Calculated properties

Calculations on a C atom (bonded to 3 H and O; one of 4 alike) of intact adsorbed Ti(OMe)4 on pristine copper (111) substrate (adsorbate coverage of 1.14 per nm²) with r2SCAN ΔSCF on r2SCAN+rVV10 geometries (remark: its lab check passed, but had no case like this; the hole is probably overscreened in this small cell; a charge-transfer final state, so the main line may lie higher) yield a BE(C 1s) relative to the Fermi edge with single-line experimental calibration of 286.91 eV.
With r2SCAN ΔSCF on r2SCAN+rVV10 geometries, we obtain for a Cl atom (in Cl5Si2; bonded to Si, and to Hf of the surface; accepting an H bond from O) of the adsorbed product of the step O-H* + Si2Cl6 → O-Si(SiCl3)Cl2* + HCl (SiCl3 = trichlorosilyl) on hydroxylated monoclinic HfO2(001), with 7.6 bridging OH per nm² (coverage 0.95 per nm²) (remark: not checked against measurements; the product may have lower forms) a Cl 2p3/2 core-electron binding energy shift (ΔCEBE) relative to Cl bound to Si in an isolated Si₂Cl₆ molecule of -2.54 eV, an initial-state contribution to the chlorine 2p3/2 chemical shift from chlorine bonded to silicon in Si₂Cl₆ vapour of -1.12 eV and a final-state contribution to the Cl 2p3/2 core-level shift relative to Cl bonded to Si in gas-phase Si₂Cl₆ of -1.42 eV.
Calculations on a Ca_Al-Zn_Al pair in wurtzite aluminum nitride in No. 186 (charge 0, spin 1, about C1 symmetry, nucleus: N with 2 Al at 1.86 Å, 1 Zn at 2.04 Å and 1 Ca at 2.20 Å, 3.8 Å from the atom with the most spin) with r2SCAN on HSE06 geometries yield a quadrupolar coupling constant CQ for nitrogen-14 of 4.84 MHz and a net spin within the atom's Voronoi cell of 0.659 electrons.
With HSE06-D3(BJ)//r2SCAN+rVV10 with a ωB97M-V cluster correction, we obtain for the etch step (*Si)(*SiH)2Si• + C2F6(g) → (*Si)(*SiH)2SiF + CF3(CF2)(g) (the dangling bond taking F from C2F6) on Si(110) with a monolayer of H (one on each outermost Si atom) (simulation cell of 1.25 nm²) (remark: not checked against measurements) a reactant adsorption energy (negative if bound) of -0.15 eV, a net energy change from isolated reactants to isolated products of -0.42 eV, a reaction energy from separated reactants to adsorbed products of -0.63 eV and an E_des of the gaseous product of 0.21 eV.
Calculations on the reaction AlH2(Cp)* → AlH(Cp)* + H* on Al-terminated Ni2Al3(10-11) with r2SCAN+rVV10//rev-vdW-DF2 (remark: the same calculation in rev-vdW-DF2 missed its lab check) yield an ETS − E(gas-phase reactant) of -1.94 eV.
With ωB97M-V//ωB97X-D3(BJ), we obtain for the gas-phase protolysis ScCp2Cl + HI → ScCpClI + CpH (remark: this method missed its lab check on activation energies) a H(TS) − H(separated reactants) at 298 K on the singlet (S = 0) surface of 16.7 kJ mol⁻¹.
With transition-state theory with Eckart tunneling on PBE0-D3(BJ)//ωB97X-D3(BJ) (ωB97X-V for some structures), we obtain for the gas-phase ligand exchange Ru(acac)2(CO)2 + Al(CH3)2Cl → Ru(acac)Cl(CO)2 + Al(acac)(CH3)2 (acac: acetylacetonate) (remark: not checked against measurements; overstated, as the saddle lies below the reactants) a base-10 logarithm of the limiting high-pressure rate constant k∞ in cm³ molecule⁻¹ s⁻¹ at 100 °C of -10.8, a base-10 logarithm of the limiting high-pressure rate constant k∞ in cm³ molecule⁻¹ s⁻¹ at 200 °C of -11.9, a base-10 logarithm of the limiting high-pressure rate constant k∞ in cm³ molecule⁻¹ s⁻¹ at 300 °C of -12.5 and a base-10 logarithm of the limiting high-pressure rate constant k∞ in cm³ molecule⁻¹ s⁻¹ at 400 °C of -13.0.
Calculations on SiFI₃ on a C54 TiSi₂(131) surface terminated by both Si and Ti atoms (indexed with a < b < c) with r2SCAN+rVV10//rev-vdW-DF2 (remark: the same calculation in rev-vdW-DF2 missed its lab check; an adsorbate has partly split; close to its periodic image, so may depend on the cell's size; some starts fell apart, so it may be short-lived) yield a chemisorption or physisorption energy (negative if bound) of -2.59 eV and a formation energy w.r.t. HF(g) + SiH₄(g) + HI(g) + H₂(g) of -5.92 eV.
Calculations on an O atom (neighbours Ga at 1.81 Å (which has 4 O), Ga at 1.85 Å (4 O), Ga at 2.01 Å (4 O); 2.46 Å from the defect) at an O vacancy with one H 2.1 Å away (charge -1; as H on metal; the missing O was bonded to 3 Ga; the metals nearest to the vacant site are Ga at 1.4 Å, Ga at 1.6 Å, Ga at 2.2 Å, Ga at 3.2 Å and Ga at 3.6 Å) in Ga₂O₃ with an amorphous structure with r2SCAN ΔSCF (remark: not checked against measurements; a learned potential made the glass; metals trap two of the electrons; without the cell's charged background, about 0.2 eV higher per unit of positive charge) yield an O 1s chemical shift in binding energy, referenced to the average of all O sites in the defect-free film of -0.45 eV.
With r2SCAN-D4//ωB97X-D3(BJ), we obtain for the gas-phase dissociation BMe3(NHMe2) → BMe2(NHMe2) + CH3 (remark: not checked against measurements) a 0 K bond dissociation energy of 3.70 eV.
Calculations on gaseous Fe(C11H19Si)2 (C11H19Si has SMILES CC(C)(C)[Si](C)(C)[c-]1cccc1) (from the crystal with space group Pbcn, 4 formula units per primitive cell) with rev-vdW-DF2 yield an electric dipole moment of 0.19 D and a d_avg(Fe–C) of 2.038 Å.
With LAK ΔSCF on r2SCAN geometries, we obtain for an In atom (with a share of the trapped electrons; neighbours O at 2.16, 2.19 and 2.21 Å; nearest metal Zn at 2.59 Å; 1.94 Å from the defect) at an O vacancy with one H 3.5 Å away (charge -1; as H on metal; the missing O was bonded to 1 In, 1 Ga and 1 Zn; the metals nearest to the vacant site are Zn at 1.7 Å, In at 1.9 Å, In at 2.4 Å, Zn at 3.3 Å and In at 3.4 Å) in non-crystalline In–Ga–Zn oxide with [In]:[Ga]:[Zn] = 2:1:2 (remark: not checked against measurements; a learned potential made the glass; it may ionize in a larger cell; metals trap two of the electrons, and in HSE06 such forms are almost never as stable as charge +1; without the cell's charged background, about 0.2 eV higher per unit of positive charge) an In 3d chemical shift in binding energy, referenced to the average of all In sites in the defect-free film of -0.38 eV.
With r2SCAN+rVV10, we obtain for the band of the C-H stretch of CH3 bonded to N (the 6th highest in wavenumber of 7 such; 4 modes per cell) at the reacting site after the step Ta(NMe2)5 → Ta(NMe2)4* + NMe2* on pristine Ru(0001) slab (in-plane cell area of 1.0 nm²) (remark: not checked against measurements; the product may have lower forms) an IR intensity per cell with the field normal to the surface of 0.7 km/mol.
With r2SCAN with a full core hole, we obtain for an O atom (neighbours Zn at 1.89 Å (which has 4 O), Ga at 1.90 Å (5 O), Zn at 1.94 Å (4 O); 3.5 Å from the defect) at an O vacancy (charge 0; the missing O was bonded to 1 Ga and 3 Zn; nearest metals Zn at 1.6 Å, Ga at 1.6 Å, Zn at 2.4 Å, Zn at 2.4 Å and Ga at 3.2 Å) in amorphous gallium-zinc oxide (1:5 Ga:Zn) (remark: such values missed their lab check; a learned potential made the glass) a ΔE_onset (O K-edge XAS, relative to the same atom without the defect) of -0.32 eV and an O K-edge absorption centroid shift relative to the same atom without the defect of 0.29 eV.
Calculations on an O atom (bonded to 3 In; to 4 In without the defect; 2.00 Å from the defect) at an O vacancy with one H 3.2 Å away (charge -1; as H on metal; the missing O was bonded to 4 In; the metals nearest to the vacant site are In at 1.8 Å, In at 1.8 Å, In at 2.4 Å, In at 3.8 Å and In at 3.8 Å) in amorphous indium-gallium oxide (3:1 In:Ga) with LAK on r2SCAN geometries (remark: such values missed their lab check; a learned potential made the glass; metals trap two of the electrons, and in HSE06 such forms are almost never as stable as charge +1) yield a ¹⁷O quadrupole coupling constant (C_Q) of 5.46 MHz.
With LAK on r2SCAN geometries, we obtain for an O atom (bonded to 2 Ga and 2 Zn at 1.86 to 2.14 Å) in amorphous Ga-Zn oxide (Ga:Zn = 1:1) (defect-free, quenched sample 4) (remark: such values missed their lab check; a learned potential made the glass) a ¹⁷O quadrupole coupling constant (C_Q) of -2.08 MHz.